Computed values

Compound & Functional & Length of the C–N bond in the adsorbed state [Å] \\
\hline
CH2CN adsorbed on the (10-12) facet of TaSi2 with Si as the terminating layer & rev-vdW-DF2 & 1.40 \\
Ti(CH3NCH2) on the Si-terminated (111) surface of C54-phase TiSi2 & rev-vdW-DF2 & 1.44 \\